At the r²SCAN level, In1 N1 Ti2(11$\bar{2}$0) in R3m (6.1 Å slab) shows a D(E) averaged from about 0.2 eV below to about 0.2 eV above E$_F$ of 0.591 states/eV per atom.

At the GGA-PBEsol level, Ge1 Li2 Pb1 Se4 in I$\bar{4}$2m shows a c$_{13}$ of 29.47 GPa, a c$_{33}$ of 47.78 GPa, a c$_{44}$ of 17.43 GPa, a Hill-averaged Poisson ratio of 0.310, a polycrystalline P-wave velocity of 3.368 km/s and a speed of sound (shear waves, polycrystal) of 1.768 km/s.

At the r²SCAN level, AlB2-type yttrium diboride(10$\bar{1}$1) in P6/mmm (20.5 Å slab) shows a D(E) averaged from about 0.2 eV below to about 0.2 eV above E$_F$ of 0.288 states/eV per atom.

At the GGA-PBEsol level, a neutral B-on-Ni antisite (12-fold site) in Fe3Ni20B6 in Fm-3m (29-atom cell, from the pure elements) shows a defect formation energy of 1.34 eV.

According to SCAN+rVV10, Ag1 Br3(11$\bar{2}$0) in R$\bar{3}$m (8.4 Å slab) has an ionization energy of 6.61 eV.

According to HSE, C2 Hf2 Ti1(001) in C2/m (17.6 Å slab) has a D(E) averaged from about 0.2 eV below to about 0.2 eV above E$_F$ of 0.306 states/eV per atom.

At the HSEsol level, Ni2 Sn1 Zr2(100) in P4$_2$/mnm (3.5 Å slab) shows a D(E) averaged from about 0.2 eV below to about 0.2 eV above E$_F$ of 0.815 states/eV per atom.

At the r²SCAN level, a Ta$_\text{Pb}$ center in lead(IV) oxide in Pnma (site fraction 1/8) shows a D(E) averaged from about 0.4 eV below to about 0.4 eV above E$_F$ of 0.080 states/eV per atom.

At the GGA-PBEsol level, Al2 C2 Mo1 Nb3 in P3m1 shows a D(E) averaged from about 0.2 eV below to about 0.2 eV above E$_F$ of 0.388 states/eV per atom, a G$_{Hill}$ of 125.0 GPa, an aggregate Young's modulus Y (VRH) of 307.5 GPa, a c$_{11}$ of 342.9 GPa, a c$_{12}$ of 94.38 GPa and a c$_{13}$ of 131.8 GPa.

At the BEEF-vdW level, Ba substituting for Rb in RbICl in P-1 (1 in 10) (remark: doubtful) shows a theoretical largest gap near E$_F$ of 0.801 eV.

At the GGA-PBEsol level, V12GaCoRh2 in Fm-3 shows a D(E) averaged from about 0.4 eV below to about 0.4 eV above E$_F$ of 1.101 states/eV per atom and a ΔH$_{mix}$ relative to V$_6$GaRh (Pm$\bar{3}$) and V$_6$CoRh (Pm$\bar{3}$) of 6.189 meV/atom.

At the HSE level, a Sb$_\text{Ge}$ center in Ge1 Ni5 Sn1 in P4/mmm (site fraction 1/4) shows a D(E) averaged from about 0.4 eV below to about 0.4 eV above E$_F$ of 0.213 states/eV per atom.

According to r²SCAN, Al substituting for Cd (site 2 of 2) in Mg2CdZnS4 in P3m1 (1 in 6) has a lattice constant a of 3.990 Å, a cell length c of 26.09 Å, an average distance from the dopant site to its 4 nearest neighbors of 2.287 Å and an atomic volume change ΔΩ/Ω$_0$ of -0.201 %.

According to SCAN+rVV10, a neutral O$_\text{i}$ center in O6 Pb1 Sr1 Te1 in P312 (27-atom cell, chemical potentials of the pure elements) (remark: doubtful: it includes the strain energy of another functional's geometry) has a defect formation energy of 1.26 eV.

At the MACE-MPA-0 (machine-learned potential) level, Ba3 O6 Y2(101) in I4/mmm (8.5 Å slab) shows a surface energy per unit area of 0.57 J/m².

According to r²SCAN+rVV10, FeRhNi6 in P4/mmm has a D(E) averaged from about 0.4 eV below to about 0.4 eV above E$_F$ of 0.966 states/eV per atom, a DOS spin polarization near E$_F$ of -67.88 % and a largest single-site spin moment (m$_{max}$) of 3.206 μB.

According to r²SCAN, Al1 Cu2 Sc1 Se4 in Fmm2 has a lattice constant a of 8.148 Å, a b lattice parameter of 8.152 Å, a cell length c of 11.02 Å, a ρ of 4.675 g/cm³, a nearest-neighbor distance averaged over all atoms of 2.429 Å and an average nearest-neighbor distance around Sc (CN = 4) of 2.590 Å.

According to HSE, Ag3 F8 Zn2(110) in C2/m (11.1 Å slab) (remark: doubtful: it includes the strain energy of another functional's geometry) has a surface energy per unit area of 0.06 J/m².

According to HSE, Pd substituting for Cu (site 2 of 2) in La2Cu3Ga in Fmmm (5.56% Pd) has a D(E) averaged from about 0.4 eV below to about 0.4 eV above E$_F$ of 0.655 states/eV per atom.

According to r²SCAN, Mg5Rh4Pd in P4/mmm has a formation enthalpy of -0.55 eV per atom.

At the HSE level, Au substituting for Cu (site 3 of 3) in ScHf2Cu9 in C2/m (1 in 27) (remark: doubtful: it includes the strain energy of another functional's geometry) shows a ΔE$_{sub}$ of -0.43 eV.

According to PET-OMat-S (machine-learned potential), Ga1 Rh2 Si1 Y1(100) in P4/nmm (4.1 Å slab) has a surface energy per unit area of 1.38 J/m².

According to HSE, As2 Ga2 In1 Sb1 in Cm has a theoretical E$_g$ of 0.57 eV.

According to r²SCAN, Au2 Cu1 Sn3 in Cmcm has a lattice constant a of 4.267 Å, a b lattice parameter of 22.25 Å, a cell length c of 5.464 Å, a ρ of 10.41 g/cm³, a nearest-neighbor distance averaged over all atoms of 2.734 Å and a shortest interatomic distance of 2.673 Å.

According to GGA-PBEsol, Cs1 F7 Sc2 in Cmmm has a theoretical largest gap near E$_F$ of 5.560 eV and a theoretical HOMO-LUMO energy gap ΔE$_{HL}$ of 5.560 eV.

At the HSE level, a (100) film of Ir2CoNi (about 7 Å thick, with Pt for the outermost Co) shows a magnetic moment per atom of 0.66 μB/atom.

At the r²SCAN+rVV10 level, a Lu$_\text{Te}$ center (site 3 of 3) in α-arsenic tritelluride (site fraction 1/18) (remark: doubtful: it includes the strain energy of another functional's geometry) shows a ΔE$_{sub}$ of -1.74 eV.

According to r²SCAN+D3(BJ), ordered Sn$_{0.25}$Ge$_{0.75}$SSe$_{0.5}$Te$_{0.5}$ in Cm (remark: doubtful: the cell and its end members may not have kept one structure) has a ΔH$_{mix}$ relative to Ge$_2$S$_2$SeTe (Pm) and Sn$_2$S$_2$SeTe (Pm) of 15.24 meV/atom.

At the r²SCAN+D3(BJ) level, W substituting for Ti in TiNb2Ga4 in I4/mmm (1 in 4) shows a ΔE$_{sub}$ of 2.66 eV.

At the SOGGA level, the (100) surface of Ni4Cu3Zn in I4/mmm (9.9 Å film) (remark: doubtful: it includes the strain energy of another functional's geometry) shows a surface energy per unit area of 2.21 J/m².

According to r²SCAN, Ir substituting for Al in wurtzite AlN in P63mc (1 in 24) has a ΔE$_{sub}$ of 7.74 eV.

According to DFT-LDA, Zr3S2Te2Se2 in P1 (remark: doubtful: it includes the strain energy of another functional's geometry) has a formation enthalpy of -1.29 eV per atom.